According to DFT (PBE), a neutral nitrogen-site vacancy (V(N)) (next to 6 W) in trigonal NbW₂CN₂ (P3m1) (24-atom simulation cell) has a mean outward NN displacement Δr around the defect of -0.018 Å and a maximum atomic displacement in the host lattice of 0.029 Å. According to SevenNet-l3i5+D3(BJ) (machine-learned potential), tetragonal CaPbHfTiO₆ (I4̄) has a formation energy per atom of -2.90 eV per atom. At the DFT (PBEsol) level, tetragonal Sr₂SnTiO₆ (P4/mmm) shows a ρ of 5.759 g/cm3, an average nearest-neighbor distance of 2.130 Å, a unit-cell edge length a of 5.622 Å, a c of 3.994 Å and an avg. distance from Sr to its 12 NNs of 2.816 Å. According to rVV10, monoclinic H₄FeMnO₄ (P2/m) (remark: not the ground state) has a largest on-site spin moment of 4.181 Bohr magnetons. At the DFT (PBE) level, a neutral native germanium interstitial (Geᵢ) in α-germanium (32-atom simulation cell) shows a maximum atomic displacement in the host lattice of 0.134 Å. At the DFT (PBE) level, EuAgAs (P63/mmc) (remark: doubtful) shows a density of electronic states g(E) within roughly 0.4 eV on either side of the Fermi level of 1.011 states/eV per atom and a spin polarisation of the electronic states near the Fermi level of 84.24 %. At the DFT (PBE) level, substitutional platinum on the gold site (Pt(Au)) in orthorhombic AuGa (Pnma) (6.25% Pt substitution) shows a density of electronic states g(E) within roughly 0.4 eV on either side of the Fermi level of 0.279 states/eV per atom. At the WC level, orthorhombic Hf₂ZrTiO₈ (C222) (remark: doubtful: it includes the strain energy of another functional's geometry) shows a HfTiO₄–HfZrO₄ mixing energy (I4̄m2 endmembers as reference) of 4.961 meV/atom. According to DFT (PBE), the tetragonal W₃Mo₂ (110) surface (I4/mmm) (8.9 Å thick film) (remark: doubtful) has a density of electronic states g(E) within roughly 0.2 eV on either side of the Fermi level of 0.826 states/eV per atom. At the SCAN level, the rhombohedral aluminium oxide (112̄0) surface (R3m) (6.0 Å thick film) shows a calculated minimum vertical band gap of 4.768 eV. As measured, bulk Al2O3 (α (corundum), R-3c) has a band gap of 9.0 eV (approximate value). According to DFT (PBE), the hexagonal SnSiC₂ (112̄0) surface (P6₃mc) (5.0 Å thick film) has an E_surf of 1.66 J/m^2. According to DFT (PBEsol), a neutral Li interstitial in HfWO5 (Pmc21) (28-atom cell, from the pure elements) has a formation energy E_f of -0.75 eV.